Computed values

1. w-AlN, O atom occupying a N lattice site next to a Ti atom occupying an Al lattice site (ON–TiAl), charge -1, spin 3/2, about C1 symmetry, nucleus: N with 4 Al at 1.85 to 1.91 Å, 3.51 Å from the atom with the most spin: HSE06 hybrid DFT ¹⁴N A-tensor eigenvalue of smallest magnitude 13.3 MHz, ¹⁴N HFC principal value Aii (second largest in magnitude) 13.3 MHz, A(¹⁴N) principal value (largest in magnitude) 16.5 MHz, core contribution to A_iso(¹⁴N) -0.74 MHz